DFT results

| compound | space group | functional | remark | highest-frequency Γ mode without LO–TO splitting [cm^-1] |
|---|---|---|---|---|
| hexagonal HgZnSSe | P6_3mc | MACE-MPA-0 (machine-learned potential) | without LO-TO splitting | 296 |
| EuLi4P3 | P4/mmm | HSE06 hybrid DFT | without LO-TO splitting | 483 |